Computed values

formula & symmetry & system & method & remark & result \\
\hline
wurtzite-type AlN with zinc substituted on 16.7% and tantalum on 8.33% of the cation sites & - & zero stress, one Al$_{36}$Zn$_8$Ta$_4$N$_{48}$ special quasirandom structure (SQS) & r²SCAN+rVV10 & this method missed its lab check & optical permittivity perpendicular to c 4.83; optical permittivity along c 5.11 \\
MgO (magnesium oxide) & Fm-3m & C incorporated on the O sublattice (C$_{\mathrm{O}}$), charge -1, spin 1/2, about D3d symmetry, nucleus: O with 6 Mg at 2.07 to 2.17 Å, 3.02 Å from the atom with the most spin, mean of 6 alike & HSE06 hybrid DFT & - & isotropic ¹⁷O hyperfine coupling a -13.4 MHz; axial ¹⁷O hyperfine coupling b (A∥ = a + 2b) -3.78 MHz; quadrupole coupling eQVzz/h of ¹⁷O 0.28 MHz; field-gradient asymmetry η 0.04; net spin on the atom (in its Voronoi cell) 0.022 electrons; net s spin on the atom (in its PAW sphere) 0.002 electrons \\